First-principles data

HSE gives CuGaC4N4 in P-43m a calculated lowest direct band-gap energy E_dir of 4.766 eV.
optB88-vdW gives BaBi2O4 in C2/m (pressurized to 4.5 GPa) a calculated lowest direct band-gap energy E_dir of 2.608 eV.
Experimentally, unstrained Ca2Si (Pnma) has a band gap of 0.9 eV (298 K, from conductivity slope or optical absorption edge, not stated which). M05 gives cubic Ca2Si (+4.5% axial strain in the [001] direction) a calculated lowest direct band-gap energy E_dir of 1.627 eV.
HISS gives GaTaO4 in Pnc2 a calculated lowest direct band-gap energy E_dir of 6.071 eV.